{"compound": "Co2NiAl5", "space_group": "I4mm", "system": "(100) surface, 9.9 Å film", "method": "HSE12", "remark": "doubtful: it includes the strain energy of another functional's geometry", "surface energy [J/m2]": 1.49}
{"compound": "LaPdGe2Si", "space_group": "I4mm", "system": "(100) surface, 8.9 Å film", "method": "PET-OMAD-S (machine-learned potential)", "surface energy [J/m2]": 0.77}